With PBEsol, we obtain for an I(Se) center (site 2 of 3) in ordered Hg0.5Zn0.5S0.5Se0.5 (P3m1) (1 out of 9) an a-axis lattice constant of 4.080 angstrom, a unit cell dimension c of 20.37 angstrom, an average distance from the dopant site to its 4 nearest neighbors of 2.827 angstrom and a ΔV_atom/V_atom of 2.616 %.

With PBE, we obtain for Ga3PAsSb (P3m1) (remark: doubtful) a stiffness matrix element C44 of 32.75 GPa, a ν_VRH of 0.242, a HV (empirical estimate) of 5.372 GPa, an isotropic aggregate VP of 4.629 km s⁻¹, a polycrystalline shear wave velocity of 2.700 km s⁻¹ and a Debye temperature from elastic wave velocities of 305.9 K.

Calculations on NbSiC2 (R3m) with BLYP yield a density of states within about 0.4 eV of the Fermi energy of 0.414 states/eV per atom.

With optB88-vdW, we obtain for Ti6V3WSi6 (P312) (remark: doubtful: the average over energy may be far from the value at the Fermi level itself, and can even change the other way) a density of states within about 0.4 eV of the Fermi energy of 0.710 states/eV per atom.

Calculations on the (110) surface of MnP-type MoAs (Pnma) (8.9 Å film) with PBE yield a surface energy σ of 1.8 J/m2.

With PBE+D3(BJ), we obtain for Sb substituting for Se (site 3 of 4) in Hf3ZrSe8 (P2/m) (1 in 16) (remark: doubtful) a M_tot per cell of 0.463 μ_B and a largest single-site spin moment (m_max) of 0.086 μ_B.

Calculations on I substituting for Se (site 2 of 2) in PtPdSe4 (P21/c) (1 in 16) with LDA (remark: doubtful: it includes the strain energy of another functional's geometry) yield a substitutional energy of 0.6 eV.

Calculations on a 2D slab of Sb2Te3 (R-3m) (2L) with revPBE+D3 yield an E_vac − E_VBM of 4.7 eV.

Calculations on a (110)-oriented film of TiFeSb (roughly 8 Å in thickness, outermost Ti sites occupied by Zn) with PBEsol yield an average nearest-neighbour interatomic distance of 2.398 angstrom, a vertical distance between the top and bottom atoms of 6.338 angstrom and a distance from a substituted site to the nearest host atom in the film of 2.398 angstrom.

With LDA, we obtain for a N(O) center (site 4 of 4) in SrPbTi2O6 (Pmm2) (8.33% N substitution) a M_tot per cell of 1 μ_B and a largest single-site spin moment (m_max) of 0.241 μ_B.

Calculations on ordered TlCl0.5I0.5 (Amm2) with rev-vdW-DF2 yield an a-axis lattice constant of 5.032 angstrom, a cell length b of 4.519 angstrom, a unit cell dimension c of 12.51 angstrom, a D_calc of 6.670 g/cm^3, an average nearest-neighbour interatomic distance of 3.141 angstrom and an average interlayer spacing of 6.253 angstrom.

Calculations on a (11-20)-oriented δ1-MoN surface (film 8.5 angstroms in thickness) with r²SCAN (remark: doubtful: it includes the strain energy of another functional's geometry) yield a surface energy σ of 2.0 J/m2.